CrTiHf2N4 in I-4m2, no. 119, neutral chromium vacancy defect (Vac_Cr), cell size N_atoms = 32 by DFT-r2SCAN -> DOS spin polarization near EF 10.26 %
CoSn4 in Ccce, (010) surface, 5.7 Å film by vdW-DF3-opt1 (remark: doubtful: it includes the strain energy of another functional's geometry) -> surface formation energy 0.64 J/m2
Hf2Bi4Cu4O8SeS3 in Amm2, no. 38 by DFT-r2SCAN -> calculated band gap Eg 0.77 eV
SnTeS4 in Pmn21, no. 31, two-dimensional crystal, thickness 1 layer by r2SCAN+D3(BJ) -> energy of cleavage 0.29 J/m2
Ga2ZrMg in P4/mmm, no. 123, zinc on the gallium site (Zn_Ga), sublattice concentration 1/16 by SOGGA -> DOS within ~0.4 eV of EF 0.322 states/eV per atom
Ag3Au in Cmcm, no. 63, (110) facet, d_slab = 9.9 Å by DFT-PBEsol -> E_vac − EF 4.41 eV
Mo3B2 in P4/mbm, no. 127, germanium on the molybdenum site (Ge_Mo) (6-fold site), 16.7% Ge substitution by r2SCAN-L -> DOS within ~0.4 eV of EF 0.493 states/eV per atom
BiAg2SrF8 in P-1, no. 2, neutral fluorine vacancy defect (Vac_F) (next to 1 Ag), cell size N_atoms = 36 by DFT-r2SCAN -> DOS within ~0.4 eV of EF 0.500 states/eV per atom
AuScBaSe3 in P21/m, no. 11 by DFT-HSE06 -> a-axis length 8.297 Å, b 4.116 Å, c 9.474 Å, ρ_calc 6.613 g/cm^3, mean NN distance 2.755 Å, cell angle beta (conventional cell) 107.0 degrees
ThPo2Br2 in C2/m, no. 12, (001) facet, d_slab = 13.5 Å by HSEsol -> valence band maximum below the vacuum level 5.11 eV
NiPt2Mg in I4/mmm, no. 139, (100) facet, d_slab = 7.8 Å by DFT-r2SCAN -> E_vac − EF 4.53 eV
K3HfTa2O9 in P-3m1, Ru substituting for Ta, 1 in 6 by r2SCAN+D3(BJ)-ATM+SOC (remark: doubtful: it includes the strain energy of another functional's geometry) -> energy of substitution 6.49 eV
Al4Ga6ScYN12 in C2, no. 5 by rSCAN (remark: doubtful: it includes the strain energy of another functional's geometry) -> mixing energy relative to YGa3Al2N6 and ScGa3Al2N6 in the C222 structure 2.409 meV/atom
FeInCu2Se4 in I-42m, no. 121, (100) facet, d_slab = 14.1 Å by DFT-PBEsol -> E_vac − EF 4.71 eV
Co2PtNi2, (10-11) film, about 9 Å thick (on the ordered crystal's own axes), with Mn for the outermost Co by DFT-HSE06 -> E_vac − EF 4.26 eV
YBaB12 in Fm-3m, no. 225, neutral yttrium self-interstitial (Y_i), cell size N_atoms = 56 by DFT-PBEsol -> DOS within ~0.4 eV of EF 0.124 states/eV per atom